trigonal MnTiBa2Se6 (P-3m1), under biaxial strain of +1.5% in the (0001) plane by r2SCAN (remark: not the ground state) -> (0001) out-of-plane strain -0.638 %
BaLaZn2Si2 (P-3m1), +1% biaxial strain in the (0001) plane by r2SCAN -> (0001) out-of-plane strain -0.619 %
CsNaMoCl6 (P312), -2.4% biaxial strain in the (0001) plane by r2SCAN -> (0001) out-of-plane strain 2.511 %
2H-NbS2 (P63/mmc), +1.2% biaxial strain in the (0001) plane by r2SCAN+D3(BJ) -> (0001) out-of-plane strain -0.594 %
trigonal TeS2 (P-3m1), under biaxial strain of +3% in the (0001) plane by r2SCAN+D3(BJ) -> (0001) out-of-plane strain -2.761 %
In2Ga2STe3 (P3m1), +3% biaxial strain in the (0001) plane by r2SCAN+D3(BJ) -> (0001) out-of-plane strain -2.002 %
rhombohedral TiHf2Se6 (R-3), under biaxial strain of -1.5% in the (0001) plane by r2SCAN+D3(BJ) -> (0001) out-of-plane strain 0.677 %
ZrS2 (R-3m), +0.5% biaxial strain in the (0001) plane by r2SCAN+D3(BJ) -> (0001) out-of-plane strain -0.262 %
rhombohedral PtTe (R-3m), under biaxial strain of +0.8% in the (0001) plane by r2SCAN+D3(BJ) -> (0001) out-of-plane strain -1.033 %
rhombohedral Ag2ScNaCl6 (R3), under biaxial strain of +0.75% in the (0001) plane by r2SCAN -> (0001) out-of-plane strain -0.948 %
CdI2-type HfSe2, under biaxial strain of -0.75% in the (0001) plane by r2SCAN+D3(BJ) -> (0001) out-of-plane strain 0.325 %
GeSi2 (P-3m1), +3% biaxial strain in the (0001) plane by r2SCAN -> (0001) out-of-plane strain -0.999 %
Mg2CdHgTe4 (P3m1), -2% biaxial strain in the (0001) plane by HSE06 -> (0001) out-of-plane strain 1.567 %
rhombohedral GeSc2STe3 (R3m), under biaxial strain of -0.5% in the (0001) plane by r2SCAN+rVV10 -> (0001) out-of-plane strain 0.265 %
trigonal Ga3P2As (P3m1), under biaxial strain of -1.5% in the (0001) plane by r2SCAN -> (0001) out-of-plane strain 0.686 %
rhombohedral GaIn3Se2S2 (R3m), under biaxial strain of -1% in the (0001) plane by r2SCAN+D3(BJ) -> (0001) out-of-plane strain 0.673 %
trigonal Sn3HfSSe7 (P3m1), under biaxial strain of +1.2% in the (0001) plane by r2SCAN+D3(BJ) -> (0001) out-of-plane strain -0.893 %
rhombohedral Mg4SeTe3 (R3m), under biaxial strain of -0.8% in the (0001) plane by r2SCAN -> (0001) out-of-plane strain 0.612 %
Ga2AlP2As (P3m1), +1.2% biaxial strain in the (0001) plane by r2SCAN -> (0001) out-of-plane strain -0.532 %
rhombohedral Al3GaZn2O8 (R-3m), under biaxial strain of +1.2% in the (0001) plane by r2SCAN -> (0001) out-of-plane strain -0.677 %
rhombohedral CdMgS2 (R3m), under biaxial strain of +1.5% in the (0001) plane by r2SCAN -> (0001) out-of-plane strain -1.244 %
hexagonal AlTi2N (P63/mmc), under biaxial strain of +1% in the (0001) plane by r2SCAN -> (0001) out-of-plane strain -0.584 %
trigonal Se, under biaxial strain of +1.5% in the (0001) plane by r2SCAN+D3(BJ) -> (0001) out-of-plane strain -0.616 %
rhombohedral BiFeLa3 (R3m), under biaxial strain of -2% in the (0001) plane by r2SCAN -> (0001) out-of-plane strain 1.296 %
MgCd4Se5 (R3m), +2.4% biaxial strain in the (0001) plane by HSE06 -> (0001) out-of-plane strain -1.933 %
rhombohedral Sn3Cd5Se8 (R-3m), under biaxial strain of +1.5% in the (0001) plane by r2SCAN -> (0001) out-of-plane strain -1.529 %
rhombohedral Al5InN4As2 (R3), under biaxial strain of +0.8% in the (0001) plane by r2SCAN -> (0001) out-of-plane strain -0.467 %
MgYIr2Ga2 (P-3m1), +2% biaxial strain in the (0001) plane by r2SCAN -> (0001) out-of-plane strain -2.101 %
trigonal PbHfSe3Te (P3m1), under biaxial strain of +0.8% in the (0001) plane by r2SCAN+D3(BJ) -> (0001) out-of-plane strain -0.631 %
rhombohedral ZnSe (R3m), under biaxial strain of -1% in the (0001) plane by HSE06 -> (0001) out-of-plane strain 0.610 %
hexagonal ZnTi2N (P63/mmc), under biaxial strain of +2% in the (0001) plane by r2SCAN -> (0001) out-of-plane strain -1.004 %
trigonal Hf3S2Se3Te (P3m1), under biaxial strain of -1.6% in the (0001) plane by r2SCAN+D3(BJ) -> (0001) out-of-plane strain 0.726 %